Simulation summary

According to LDA, monoclinic ZrO2 of space group P21/c doped with Gd (6.25% of cation sites) and Ga (6.25% of cation sites), compensated by vacancies on 3.12% of O sites (fully relaxed, single Zr28Gd2Ga2O62 SQS) (remark: not checked against measurements) has a mean optical permittivity of 5.14. At the (RPA+rSE)@PBEsol//r2SCAN+rVV10 level, the reaction OH(surface) + HBr(g) → Br(surface) + H2O(g) on rearranged OH-terminated amorphous InGaZnO4 with 0.9 OH/nm² replaced by Br (1.16 nm² surface cell) (remark: not checked against measurements; one patch of a glass that a learned potential made) shows a mean reaction energy (from zero up to this coverage) of -0.93 eV. According to r2SCAN + Landauer transport, the bcc Mo(110) / 7.2 C atoms per nm² / hcp Ru(0001) junction (stacking from bottom to top, 14:15 coincidence cell, strain ≤ 1.4%, close-packed rows rotated by 11° from one crystal to the next) (remark: this method missed its lab check on sharp joins of pure metals; an idealized interface; a lower structure may exist) has a specific resistance of 1.19 fΩ m², a mean electron reflection probability (incident from the lower Mo) of 55.8 %, a mean electron reflection probability (incident from the upper Ru) of 68.7 % and a Landauer conductance per area of 0.5215 ×10¹⁵ S/m². At the ωB97M-V/SMD//B3LYP-D4 with 12 explicit outer waters level, aqueous [WO(O2)3]²⁻ (roughly pentagonal bipyramidal, singlet, ligand bound by 6 O; ligand, in any protonation state: peroxide) shows a total intrinsic atomic orbital charge on the outer waters of -0.50 e. According to rev-vdW-DF2, Al(CH3)2* + MoO2I2* → Al(CH3)2I* + MoO2I* on Mo(321) (remark: this method puts whole depositions too far uphill) has a reaction energy (each species adsorbed separately) of 0.47 eV. At the r2SCAN on r2SCAN+rVV10 geometries level, a surface O atom (bonded to H and Hf, and to Hf of the adsorbate; level with the adsorbate-free surface's top heavy atom; one of 2 alike) beside reacted Hf(NMe2)4 (turned into C8H25HfN4 (with H from the slab, on Hf and O)) on amorphous HfO2 with 6.7 OH groups/nm² (at a coverage of 0.84/nm²) (remark: one small patch, and a learned potential made the glass; other products may be lower) shows a Bader charge of O (ground state) of -1.32 e, a Bader charge of O (with the core hole, counting its charge) of -0.82 e and a range of the initial-state O 1s shifts over the like atoms (highest less lowest) of 0.16 eV. According to HSE06 ΔSCF on r2SCAN geometries, an O atom (of a hydroxyl; neighbours Zn at 2.10 Å (which has 5 O), In at 2.23 Å (5 O), Ga at 2.30 Å (4 O); H at 0.970 Å; 0.97 Å from the defect) at interstitial H (charge -1; as a hydroxyl; nearest metals Zn at 2.5 Å, Ga at 2.5 Å, In at 2.7 Å, Ga at 2.8 Å and Ga at 2.8 Å) in amorphous In-Ga-Zn oxide (In:Ga:Zn = 2:2:1) (remark: a learned potential made the glass; metals trap two of the electrons, and in HSE06 such forms are almost never as stable as charge +1; without the cell's charged background, about 0.2 eV higher per unit of positive charge) has a core-level O 1s binding-energy shift (relative to its element's mean in the defect-free film) of 1.10 eV. At the r2SCAN+rVV10 level, wurtzite Al0.67Sc0.33N with B on 16.7% of the cation sites (stress-free, one quasi-random Al24Sc16B8N48 cell) (remark: this method missed its lab check) shows an electromechanical coupling kt² of 17.2 %. According to scalar-relativistic r2SCAN, the lithium–tantalum neutral-atom pair in isolation (lowest-lying state found, classical elastic scattering, repulsive part of the interaction, Ta initially at rest, vs. Li lab kinetic energy) (remark: not checked against measurements) has a nuclear stopping cross section (at 104 eV) of 15.5 eV Å², a nuclear stopping cross section (at 312 eV) of 25.0 eV Å², a nuclear stopping cross section (at 1038 eV) of 37.8 eV Å² and a nuclear stopping cross section (at 3115 eV) of 48.0 eV Å². At the harmonic transition-state theory on optB88-vdW//rev-vdW-DF2 level, the elementary step IrH(PF3)3* + * → Ir(PF3)3* + H* on Ir(111) (remark: the same calculation in rev-vdW-DF2 missed its lab check on barriers) shows a log10 of the forward rate constant in s⁻¹ (200 °C) of 12.6, a log10 of the forward rate constant in s⁻¹ (300 °C) of 12.7, a log10 of the forward rate constant in s⁻¹ (400 °C) of 12.8 and a log10 of the backward rate constant in s⁻¹ (300 °C, per site at unit coverages) of 10.0. At the HSE06 level, V_O–2F complex near the interface of a-HfO2 on a-InGa3Zn2O8 (0.1 Å into the a-HfO2 from interface 2) (remark: one site in one model) shows a net spin moment (charge state 0) of 0.00 μB. At the TASK on r2SCAN+rVV10 geometries level, a shorted capacitor of polar (Pca21) Hf0.5Zr0.5O2 (111) between Ru(0001) electrodes (10 cation planes thick, ordered alloy, hcp Ru strained to fit the film, abrupt single-domain model, polarization counted from cubic fluorite) (remark: not checked against measurements) shows an out-of-plane electric field in the film (negative if it opposes the polarization) of 1.0 MV/cm. According to ωB97M-V//ωB97X-D3(BJ), the gas-phase dissociation PEt3⁺ → PEt2⁺ + C2H5 (remark: not checked against measurements) has a dissociation energy at 0 K of 2.78 eV. At the r2SCAN+rVV10//rev-vdW-DF2 level, the elementary step CH3C(C)CHC* + * → CH2C(C)CHC* + H* on Ru(0001) (remark: not checked against measurements) shows a reaction energy (each species adsorbed separately) of -0.21 eV. At the r2SCAN-D4//ωB97X-D3(BJ) level, the pre-reactive complex for the oxidative addition reaction IrCl3 + NH3 → IrH(NH2)Cl3 in the gas phase (in the S = 1 spin state) (remark: not checked against measurements; strong spin-orbit coupling is left out) shows an enthalpy at 298 K relative to the separated reactants of -159.8 kJ/mol. At the r2SCAN+rVV10 level, a bilayer of α-In2Se3-type Ga2Se3 (fourfold side down) in AbBcA BcCaB stacking (atomic planes listed from the bottom, A/B/C for anions and a/b/c for cations) (remark: not checked against measurements) shows a valence band maximum relative to the vacuum above (at 0.32 of the way from Γ to M) of -6.370 eV, a share of the valence band maximum on layer 1 from the bottom of 0.00 %, a share of the valence band maximum on layer 2 from the bottom of 100 %, a conduction band minimum relative to the vacuum above (at M) of -6.083 eV, a share of the conduction band minimum on layer 1 from the bottom of 97 % and a share of the conduction band minimum on layer 2 from the bottom of 3 %. At the r2SCAN + T-matrix and Boltzmann transport level, lithium in an interstitial position (Li_i) in diamond cubic silicon (space group Fd-3m) (charge state +1, free-carrier scattering neglected) (remark: this method missed its lab check on dopants that give free carriers) shows a lattice thermal conductivity at 300 K (1e17 defects/cm³) of 165 W/(m K), a lattice thermal conductivity at 300 K (1e18 defects/cm³) of 164 W/(m K), a lattice thermal conductivity at 300 K (1e19 defects/cm³) of 161 W/(m K), a lattice thermal conductivity at 300 K (1e20 defects/cm³) of 138 W/(m K) and a lattice thermal conductivity at 300 K (1e21 defects/cm³) of 88.4 W/(m K). According to RPBE//r2SCAN+rVV10, the etch step (*Cl)2(*O)3AlCl → the surface without it + AlCl3(g) (AlCl3 leaving; once the site has reacted with 3 HCl) on bare α-Al2O3(0001) (1.37 nm² cell) (remark: not checked against measurements; the products lie above the transition state; the saddle covers only part of the step) has an activation barrier of 2.29 eV and an overall barrier (largest rise from any state to a later one, desorption included) of 4.36 eV. According to r2SCAN ΔSCF on r2SCAN+rVV10 geometries, a surface Rh atom (bonded to 9 Rh, and to S of the adsorbate; 0.1 Å above the adsorbate-free surface's top heavy atom; one of 2 alike) beside intact adsorbed H2S on adsorbate-free Rh(111) (at a coverage of 1.01/nm²) (remark: at best metastable, as a reacted form is lower) has a core-level Rh 3d5/2 binding energy (from the Fermi level, calibrated to one measured line) of 307.07 eV, a core-level Rh 3d5/2 binding-energy shift (relative to the substrate's own line) of -0.15 eV, an initial-state part of the Rh 3d5/2 shift (relative to the substrate's own line) of -0.30 eV and a final-state (screening) part of the Rh 3d5/2 shift (relative to the substrate's own line) of 0.15 eV. According to rev-vdW-DF2, B_Si in TaSi2(10-12) (Si-terminated, top-plane site) (remark: this method missed its lab check on pure metals) has a substitution energy (B taken from gaseous BH3 minus 3/2 H2, Si returned to solid Si) of 0.26 eV and a segregation energy (from the like site 4.2 Å deep, negative if this site is favored) of -0.15 eV. According to transition-state theory on HSE06-D3(BJ)//r2SCAN+rVV10, the reaction C3H9Si* + H2 → C3H10Si + H* at a full inhibitor layer of (dimethylamino)trimethylsilane (bound by SiMe3(NMe2) + H* → SiC3H9* + C2H7N; 2.7 per nm²) on native oxide of molybdenum, modeled as amorphous MoO3 with 4.1 OH per nm² (10 Pa gas pressure, 1.46 nm² cell) (remark: r2SCAN+rVV10 missed its lab check on layers' densities and losses; one patch of a glass that a learned potential made; the loss may only thin the layer; with estimated vibrations) has a log10 of the net rate per site in s⁻¹, ignoring competing reactions (150 °C) of -26.1, a log10 of the net rate per site in s⁻¹, ignoring competing reactions (250 °C) of -20.6, a log10 of the net rate per site in s⁻¹, ignoring competing reactions (350 °C) of -16.9 and a log10 of the net rate per site in s⁻¹, ignoring competing reactions (450 °C) of -14.2. At the ωB97X-D3(BJ) level, gaseous CH2SiMe3⁺ (singlet, rearranged, cation of: trimethylsilylmethyl radical) shows a shortest Si-C distance of 1.804 Å and a shortest C-H distance of 1.096 Å. According to r2SCAN + T-matrix and Boltzmann transport, an indium atom occupying a silicon lattice site (InSi) in 4H-silicon carbide (space group P63mc) (polytype 4H, site Si_h, q = -1, carrier scattering excluded, direction-averaged) (remark: this method missed its lab check on dopants that give free carriers; the defect's scattering is probably a little low) has a lattice thermal conductivity at 300 K (1e17 defects/cm³) of 423 W/(m K), a lattice thermal conductivity at 300 K (1e18 defects/cm³) of 393 W/(m K), a lattice thermal conductivity at 300 K (1e19 defects/cm³) of 307 W/(m K) and a lattice thermal conductivity at 300 K (1e20 defects/cm³) of 167 W/(m K). At the PBEsol level, the band of the O-H stretch of hydrogen-bonded OH2 bonded to Ga (the 5th highest in wavenumber of 5 such; one mode per cell) on GaN(0001) with 0.75 ML OH and 0.25 ML H2O on the top-layer Ga atoms (cell area 1.0 nm²) (remark: the slab has an unscreened polarization field) shows a mean length of the stretching bonds of 1.047 Å. According to HSE06, a copper atom occupying a silicon lattice site (CuSi) in quartz (silica) (space group P3221) (charge +1, spin 2, about C2 symmetry, nucleus: Cu with 4 O at 1.74 to 1.99 Å, part of the defect and with the most spin) (remark: not checked against measurements; a lower, rearranged state exists) has a quadrupole coupling eQVzz/h of ⁶³Cu of -80.0 MHz and a field-gradient asymmetry η of 0.46. According to DD-RSH-CAM, Mn on Si's site in alpha-Si3N4 (space group P31c) (on the 6c site with 4 N neighbours at a mean 1.74 Å) (remark: this charge state isn't settled) has a distance from the Mn atom to its nearest neighbour, N (charge -1) of 1.85 Å, a displacement of the Mn atom from the lattice site (charge -1) of 0.10 Å, a distance from the Mn atom to its nearest neighbour, N (charge -2) of 1.97 Å and a displacement of the Mn atom from the lattice site (charge -2) of 0.11 Å. According to r2SCAN, a Ga atom (bonded to 5 O; 3.46 Å from the defect) at interstitial H (charge +1; as a hydroxyl; nearest metals Ga at 2.3 Å, Ga at 2.6 Å, Ga at 2.6 Å, Ga at 2.7 Å and Ga at 2.9 Å) in amorphous In-Ga oxide (In:Ga = 1:5) (remark: such values missed their lab check; a learned potential made the glass) has a quadrupole coupling C_Q of ⁷¹Ga of 21.9 MHz and a field-gradient asymmetry η of 0.28. At the r2SCAN ΔSCF on r2SCAN+rVV10 geometries level, a C atom (in C4F5; bonded to C and 2 F; one of 2 alike) of reacted hexafluorobutadiene (split into C4F5 (on Ti) and F (on Ti)) on bare (100) face of TiN (at a coverage of 0.86/nm²) (remark: not checked against measurements; other products may be lower) shows a core-level C 1s binding-energy shift (relative to C bonded to 2 F and C in gaseous C4F6, after adding the adsorbate-free surface's work function) of -5.01 eV, an initial-state part of the C 1s shift (relative to C bonded to 2 F and C in gaseous C4F6, after adding the adsorbate-free surface's work function) of -2.11 eV and a final-state (screening) part of the C 1s shift (relative to C bonded to 2 F and C in gaseous C4F6, after adding the adsorbate-free surface's work function) of -2.90 eV. According to r2SCAN+rVV10 on r2SCAN geometries, amorphous Si3N4 with one added Sb atom (Fermi level in the centre of the gap) (remark: not checked against measurements; a learned potential made the glass; the guest binds to a flaw of the glass in some cells) has a most stable charge state of 0.00 e. At the HSE06 level, LiMg2Tl (space group Fm-3m) (r2SCAN-relaxed structure) (remark: the lattice has imaginary phonons at 295 K in one or more functionals) shows a product ρλ of resistivity and mean free path (constant mean free path) of 23.6 ×10⁻¹⁶ Ω m². According to r2SCAN+rVV10, t-phase ZrO2 (P42/nmc) with 12.5% Y (cation-site basis) and 3.12% compensating O vacancies (O-site basis) (fully relaxed, single Zr28Y4O62 SQS) (remark: not checked against measurements) has a calculated band gap (counting any defect levels) of 4.44 eV. At the transition-state theory on rev-vdW-DF2//r2SCAN+rVV10 level, the reaction butanal → C4H7O* + H* (as an enolate) on a-WO3 with 4.1 OH/nm² (W native oxide model) (10 Pa gas pressure, 1.46 nm² cell) (remark: this method missed its lab check on sticking probabilities; a lower path may exist; one patch of a glass that a learned potential made; with estimated vibrations) shows a log10 of the rate constant of the reaction from the adsorbed state in s⁻¹ (250 °C) of -0.4.